DFT results

Zn2SnO4 (P4122) with Ti on 25% of the Sn sites (3.1×10²¹ cm⁻³), periodic array of neutral dopants, at the undoped r2SCAN lattice, no spin-orbit coupling by LAK on r²SCAN geometries (remark: not checked against measurements) → average position of the lowest Ti d state in the conduction band above E_VBM 3.72 eV, low-energy edge of the lowest titanium d level in the conduction band above the valence-band edge 3.46 eV, lowest CB-resonant Ti d band top above the valence-band top 3.97 eV, occupation of the lowest conduction-band Ti d level 0.0 %, PDOS weight on Ti of the lowest Ti-d conduction-band level 83 %